DFT results

## reaction RuCl₃(NH₂)(g) + e⁻ → RuCl₃(g) + NH₂⁻(g)
PBE0-D3(BJ)//ωB97X-D3(BJ) results
remark: not checked against measurements
thermodynamic threshold (T = 0 K): 1.85 eV

## gas-phase dissociative ionization e⁻ + 1,3-C4F6 → CF2CFCFCF + F⁺ + 2 e⁻, parent molecule: hexafluoro-1,3-butadiene
CCSD(T)//ωB97X-D3(BJ) results
thermodynamic threshold (T = 0 K): 22.79 eV

## gas-phase electron-impact dissociative ionization PO(OH)₂ + e⁻ → OH⁺ + PO(OH) + 2e⁻
B2GP-PLYP-D3(BJ)//ωB97X-D3(BJ) results
remark: not checked against measurements
thermodynamic threshold (T = 0 K): 15.28 eV

## TeOF⁻ formation by electron attachment to gas-phase TeO₂F with loss of a neutral oxygen atom
CCSD(T)//ωB97X-D3(BJ) results
remark: not checked against measurements
thermodynamic threshold (T = 0 K): 0.53 eV

## gas-phase dissociative electron attachment e⁻ + PMe2(OSiMe3) → PMe2⁻ + OSiMe3
B2GP-PLYP-D3(BJ)//ωB97X-D3(BJ) results
remark: not checked against measurements
thermodynamic threshold (T = 0 K): 3.81 eV

## MoFCl⁻ formation by electron attachment to gas-phase MoOFCl with loss of a neutral oxygen atom
PBE0-D3(BJ)//ωB97X-D3(BJ) results
remark: not checked against measurements
thermodynamic threshold (T = 0 K): 4.60 eV

## dissociative ionization of gaseous AuH by electron impact to form Au⁺ + H + 2 e⁻
CCSD(T)//ωB97X-D3(BJ) results
remark: not checked against measurements
thermodynamic threshold (T = 0 K): 12.26 eV

## gas-phase negative ion formation via e⁻ + LaCl₃(C₂H₄) → LaCl₂(C₂H₄) + Cl⁻
r2SCAN-D4//ωB97X-D3(BJ) results
remark: not checked against measurements
thermodynamic threshold (T = 0 K): 1.05 eV

## gas-phase dissociative ionization e⁻ + SiF2(OiPr) → SiF2 + OiPr⁺ (rearranged) + 2 e⁻
ωB97M-V//ωB97X-D3(BJ) results
remark: not checked against measurements; unsure, as CCSD(T) disagrees
thermodynamic threshold (T = 0 K): 8.27 eV

## gas-phase negative ion formation via e⁻ + SiHFBr → SiHBr + F⁻
ωB97M-V//ωB97X-D3(BJ) results
remark: not checked against measurements
thermodynamic threshold (T = 0 K): 1.61 eV

## gas-phase dissociative electron attachment e⁻ + nPrSH → CH2CH2SH + CH3⁻, parent molecule: 1-propanethiol
ωB97M-V//ωB97X-D3(BJ) results
remark: not checked against measurements
thermodynamic threshold (T = 0 K): 3.71 eV

## gas-phase ion-pair formation e⁻ + RuCpH(CO) → RuCpH⁻ + CO⁺ + e⁻
r2SCAN-D4//ωB97X-D3(BJ) results
remark: not checked against measurements; a ground state's spin is unsure
thermodynamic threshold (T = 0 K): 15.75 eV

## gas-phase dissociative ionization e⁻ + As(OMe)2 → As(OMe)⁺ + OCH3 + 2 e⁻
CCSD(T)//ωB97X-D3(BJ) results
remark: not checked against measurements
thermodynamic threshold (T = 0 K): 11.05 eV

## gas-phase dissociative ionization e⁻ + TiCl2(OtBu) → TiCl2 + OtBu⁺ (rearranged) + 2 e⁻
B2GP-PLYP-D3(BJ)//ωB97X-D3(BJ) results
remark: not checked against measurements
thermodynamic threshold (T = 0 K): 10.63 eV

## the gas-phase dissociative electron attachment e⁻ + MoF2Cl → MoF2 + Cl⁻
B2GP-PLYP-D3(BJ)//ωB97X-D3(BJ) results
remark: not checked against measurements
thermodynamic threshold (T = 0 K): 0.65 eV

## gas-phase ion-pair formation e⁻ + CH2(SiMe3)2 → (CH3)3SiCH2Si(CH2)(CH3)2⁺ (rearranged) + H⁻ + e⁻, parent molecule: bis(trimethylsilyl)methane
r2SCAN-D4//ωB97X-D3(BJ) results
remark: not checked against measurements
thermodynamic threshold (T = 0 K): 9.33 eV

## electron-impact fragmentation of SiOFBr gas into the cation SiOF⁺ and the atomic anion Br⁻
PBE0-D3(BJ)//ωB97X-D3(BJ) results
remark: not checked against measurements
thermodynamic threshold (T = 0 K): 10.61 eV

## gas-phase negative ion formation via e⁻ + GeF₄(PH₃) → GeF₃(PH₃) + F⁻
B2GP-PLYP-D3(BJ)//ωB97X-D3(BJ) results
remark: not checked against measurements
thermodynamic threshold (T = 0 K): 1.75 eV

## gas-phase negative ion formation via e⁻ + RuH₂F₂ → RuH₂F + F⁻
B2GP-PLYP-D3(BJ)//ωB97X-D3(BJ) results
remark: not checked against measurements; a species has a lower, rearranged form
thermodynamic threshold (T = 0 K): 1.51 eV

## the gas-phase dissociative electron attachment e⁻ + TaF2Cl3 → TaFCl3⁻ + F
PBE0-D3(BJ)//ωB97X-D3(BJ) results
remark: not checked against measurements
thermodynamic threshold (T = 0 K): 3.70 eV

## gas-phase negative ion formation via e⁻ + VI₂ → VI + I⁻
r2SCAN-D4//ωB97X-D3(BJ) results
remark: not checked against measurements
thermodynamic threshold (T = 0 K): 0.32 eV

## gas-phase electron-impact dissociative ionization C₂F₅COF + e⁻ → CF₃⁺ + CF₂CFO + 2e⁻, parent molecule: pentafluoropropionyl fluoride
r2SCAN-D4//ωB97X-D3(BJ) results
thermodynamic threshold (T = 0 K): 12.28 eV

## gas-phase dissociative ionization e⁻ + Mo(allyl)(CO) → Mo(CO)⁺ + allyl + 2 e⁻
r2SCAN-D4//ωB97X-D3(BJ) results
remark: not checked against measurements; a ground state's spin is unsure
thermodynamic threshold (T = 0 K): 9.42 eV

## gas-phase dissociative ionization e⁻ + AlCl2(OiPr) → AlCl(OiPr) + Cl⁺ + 2 e⁻
CCSD(T)//ωB97X-D3(BJ) results
remark: not checked against measurements
thermodynamic threshold (T = 0 K): 17.95 eV

## the gas-phase dissociative ionization e⁻ + Zr(NHMe)4 → Zr(NHMe)3 + NHMe⁺ (rearranged) + 2 e⁻
PBE0-D3(BJ)//ωB97X-D3(BJ) results
remark: not checked against measurements
thermodynamic threshold (T = 0 K): 9.85 eV

## gas-phase ion-pair formation e⁻ + Mo(EtCp)(CO)2(NO) → Mo(CO)2(NO)⁺ + EtCp⁻ + e⁻
PBE0-D3(BJ)//ωB97X-D3(BJ) results
remark: not checked against measurements
thermodynamic threshold (T = 0 K): 10.12 eV

## electron-impact cracking of SnF₃(NH₂) gas to SnF₂(NH₂)⁺ + F + 2e⁻
ωB97M-V//ωB97X-D3(BJ) results
remark: not checked against measurements; a structure keeps a stray imaginary mode
thermodynamic threshold (T = 0 K): 13.42 eV

## ion-pair process e⁻ + Co(CO)(NO)(PF₃) → [Co(NO)(PF₃)]⁻ + [CO]⁺ + e⁻ (gas phase)
ωB97M-V//ωB97X-D3(BJ) results
remark: not checked against measurements; spin-contaminated
thermodynamic threshold (T = 0 K): 13.91 eV

## electron-impact fragmentation of AlClBr₂ gas into the cation AlBr₂⁺ and the atomic anion Cl⁻
CCSD(T)//ωB97X-D3(BJ) results
remark: not checked against measurements
thermodynamic threshold (T = 0 K): 8.93 eV

## gas-phase dissociative ionization e⁻ + TaCl5(SMe2) → TaCl5 + Me2S⁺ + 2 e⁻
ωB97M-V//ωB97X-D3(BJ) results
remark: not checked against measurements
thermodynamic threshold (T = 0 K): 9.52 eV

## gas-phase dissociative ionization e⁻ + GeMe2F2 → GeMeF2 + CH3⁺ + 2 e⁻
CCSD(T)//ωB97X-D3(BJ) results
remark: not checked against measurements
thermodynamic threshold (T = 0 K): 13.39 eV

## gas-phase dissociative electron attachment e⁻ + Si(nPr)Cl → SiCl + nPr⁻
B2GP-PLYP-D3(BJ)//ωB97X-D3(BJ) results
remark: not checked against measurements
thermodynamic threshold (T = 0 K): 3.04 eV